## gas-phase dissociative electron attachment e⁻ + GeMeBr2 → GeBr2 + CH3⁻
r2SCAN-D4//ωB97X-D3(BJ) results
remark: not checked against measurements
thermochemical onset at 0 K: 1.41 eV

## formation of the H2O⁺/BH2⁻ ion pair in electron collisions with free BH2(OH2) molecules
r2SCAN-D4//ωB97X-D3(BJ) results
remark: not checked against measurements; a ground state's spin is unsure; the neutral has a lower form
thermochemical onset at 0 K: 12.53 eV

## dissociative electron capture by gaseous RuCl2Br to give RuCl2⁻ and atomic bromine
B2GP-PLYP-D3(BJ)//ωB97X-D3(BJ) results
remark: not checked against measurements
thermochemical onset at 0 K: -0.67 eV

## the gas-phase ion-pair formation e⁻ + Ga(EtCp) → Ga⁺ + EtCp⁻ + e⁻
CCSD(T)//ωB97X-D3(BJ) results
remark: not checked against measurements
thermochemical onset at 0 K: 7.85 eV

## gas-phase electron-impact dissociative ionization e + (CF3)2CHOH → CF3CHOH⁺ + CF3 + 2e, parent molecule: hexafluoroisopropanol
PBE0-D3(BJ)//ωB97X-D3(BJ) results
thermochemical onset at 0 K: 11.86 eV

## the gas-phase ion-pair formation e⁻ + ZnEt(SMe) → Zn(SMe)⁻ + C2H5⁺ + e⁻
PBE0-D3(BJ)//ωB97X-D3(BJ) results
remark: not checked against measurements
thermochemical onset at 0 K: 9.28 eV

## gas-phase dissociative electron attachment e⁻ + Sb(vinyl) → Sb + C2H3⁻
PBE0-D3(BJ)//ωB97X-D3(BJ) results
remark: not checked against measurements
thermochemical onset at 0 K: 1.99 eV

## the gas-phase dissociative electron attachment e⁻ + SnF2(OH)2 → SnF(OH)2 + F⁻
CCSD(T)//ωB97X-D3(BJ) results
remark: not checked against measurements
thermochemical onset at 0 K: 1.50 eV

## gas-phase dissociative ionization e⁻ + WCp2H2 → WCpH2 + Cp⁺ + 2 e⁻
r2SCAN-D4//ωB97X-D3(BJ) results
remark: not checked against measurements; a ground state's spin is unsure
thermochemical onset at 0 K: 13.50 eV

## dissociative electron capture by gaseous OsOCl2 to give OsOCl⁻ and atomic chlorine
B2GP-PLYP-D3(BJ)//ωB97X-D3(BJ) results
remark: not checked against measurements
thermochemical onset at 0 K: 1.60 eV

## ion-pair production in the gas phase (e + ScCl2Br → ScClBr⁺ + Cl⁻ + e)
CCSD(T)//ωB97X-D3(BJ) results
remark: not checked against measurements
thermochemical onset at 0 K: 8.80 eV

## CO⁺ + HfCl4 + 2e⁻ fragmentation channel of gas-phase HfCl4(CO) under electron impact
ωB97M-V//ωB97X-D3(BJ) results
remark: not checked against measurements
thermochemical onset at 0 K: 14.44 eV